Calculated properties

Crystal & System & Method & Remark & Quadrupole coupling constant C_Q of ¹¹⁵In [MHz] \\
\hline
a-InGaZnO$_4$ model prepared by cooling at 3 K/ps & In atom (bonded to 6 O; 3.90 Å from the defect) (the lower in coupling of 2 such) at an O vacancy holding one H (charge -1; as H on metal; the missing O was bonded to 1 In, 1 Ga and 1 Zn; nearest metals In at 1.7 Å, Ga at 1.8 Å, Zn at 2.1 Å, Zn at 2.8 Å and Ga at 3.1 Å) & HSE06 on r2SCAN geometries & such values missed their lab check, which had only other elements; a learned potential made the glass; metals trap two of the electrons, and in HSE06 such forms are almost never as stable as charge +1 & 161 \\